First-principles data

Calculations on MgCdZnSe₃ [P6₃mc] (at 1.5 GPa) with GLLB-SC yield a hole effective mass (harmonic mean over directions) of 0.536 m_0.
With HSE06 hybrid DFT, we obtain for TiTa₂NiSi₄ [Pmm2] (at 3 GPa) an atomic volume of 14.2 Å³/atom.
Calculations on MgHgBe₂Te₄ [R3m] with MACE-MPA-0+D3(BJ) (machine-learned potential) yield an atomic volume of 27.6 Å³/atom.
With HSE06 hybrid DFT, we obtain for SnPtS₄ [P4̄m2] (+3% uniaxial strain along [001], other dimensions held) a computed band gap Eg of 2.28 eV.
Calculations on Co₄Ga₃Sn [P4/mmm] (-1.5% uniaxial strain along [100]) with GGA-PBEsol yield an atomic volume of 12.2 Å³/atom.
Calculations on Ag₂VCl₅Br [I4mm] with vdW-DF2 yield a net spin moment of 0.14 μB per atom.
Measurements on BaS (Fm-3m) find a smallest direct gap of 3.94 eV (NaCl structure, 2 K, at X). With r2SCAN meta-GGA, we obtain for rock-salt barium sulfide [Fm3̄m] a computed smallest direct gap of 2.694 eV.
With HSE06+D3, we obtain for fcc argon [Fm3̄m] an atomic volume of 42.6 Å³/atom.
With SevenNet-l3i5 (machine-learned potential), we obtain for LaScCu₂O₄ [P3̄m1] an arithmetic mean of the Voigt and Reuss shear moduli of 23.78 GPa, a Young's modulus (Voigt–Reuss–Hill average) of 66.32 GPa, an elastic constant C11 of 127.1 GPa, an elastic constant C12 of 65.99 GPa, an elastic constant C13 of 88.82 GPa and an elastic constant C33 of 274.4 GPa.
With GGA-PBEsol, we obtain for Fe₆PtNi₂ [P3̄m1] a near-Fermi-level density of states (DOS, window half-width ≈ 0.2 eV) of 1.038 states/eV per atom, a spin polarization ratio near the Fermi energy of -61.43 % and a highest spin magnetic moment among all atomic sites of 2.682 μ_B.
Calculations on CaFe₄Sb₁₂ [Im3̄] (spins alternating (110) planes) with SCAN (remark: doubtful: it includes the strain energy of another functional's geometry) yield a ΔE relative to the FM-initialized calculation of 11.72 meV per Fe atom.
Calculations on SrMgPd₄Sn₂ [R3̄m] with SevenNet-l3i5 (machine-learned potential) yield an arithmetic mean of the Voigt and Reuss shear moduli of 19.59 GPa, a Young's modulus (Voigt–Reuss–Hill average) of 53.94 GPa, an elastic constant C11 of 131.3 GPa, an elastic constant C12 of 87.84 GPa, an elastic constant C13 of 51.58 GPa and an elastic constant C33 of 72.08 GPa.